According to r2SCAN+rVV10, BaMn2Bi2 (space group I4/mmm, No. 139) has a m_n* parallel to the (001) plane of 0.31 m0 and a m_e* along c of 0.91 m0.